DFT results

| formula | space group | case | method | remark | result |
|---|---|---|---|---|---|
| CoSc(BO3)2 | R-3 | - | r2SCAN+rVV10 | - | E$_{form}$ -2.62 eV/atom |
| NaMnBi | P4/nmm | - | DFT (r2SCAN) | - | volume 26.3 Å3/atom |
| FeB-type hafnium monoboride | Pnma | - | r2SCAN, for the best-conducting or the mean polarisation | above a zero of ε1 at 1.74 eV that is too damped to count | E$_{pl}$ of the lowest plasmon mode (best-conducting or average polarization) 20.90 eV |
| NaSnTa2S4 | P3m1 | - | DFT-PBEsol | - | electrical resistivity at 300 K 41.2 μΩ·cm |
| Ba2CdAs2 | Cmc21 | gap: HSE06, wavelength: 589, thickness: 500 | r2SCAN+rVV10 | - | calculated Kane energy at the minimum direct band gap 0.63 eV |
| LiZnGa | P$\bar{6}$m2 | - | PBEsol with the coupling to phonons | - | Sommerfeld coefficient 2.51 mJ/(mol K²) |
| CaCu$_{2}$S$_{2}$ | P$\bar{3}$m1 | - | DFT (r2SCAN) | - | volumetric mass density 4.49 g cm⁻³; energy relative to the most stable decomposition products 19 meV per atom |
| RbCaRhH6 | F-43m | - | DFT (r2SCAN) | - | volumetric mass density 3.38 g cm⁻³; energy relative to the most stable decomposition products 42 meV per atom; cohesion energy 2.95 eV/atom |
| LaOs$_{2}$Al$_{2}$B | P4/mmm | - | anisotropic Eliashberg theory in PBEsol | - | superconducting transition temperature from anisotropic Eliashberg theory 0.0 K |
| CsCuC$_{2}$ | P4$_{2}$/mmc | - | r2SCAN+rVV10 | - | volumetric mass density 3.37 g cm⁻³; energy relative to the most stable decomposition products 305 meV per atom; cohesion energy 4.83 eV/atom |
| Hg$_{3}$AsSe$_{4}$Br | P6$_{3}$mc | - | r2SCAN+rVV10 with independent particles and HSE06's gap, at long wavelengths | - | long-wavelength birefringence in the independent-particle approximation 0.350; independent-particle refractive index in the long-wavelength limit 2.84 |
| disodium diselenide | P6$_{3}$/mmc | - | hybrid DFT (HSE06) | - | calculated bandgap 1.41 eV |